Simulation summary

| compound | symmetry | functional | formation energy from the elements [eV atom⁻¹] |
|---|---|---|---|
| ScTi4N5 | Immm | DFT-r2SCAN | -1.98 |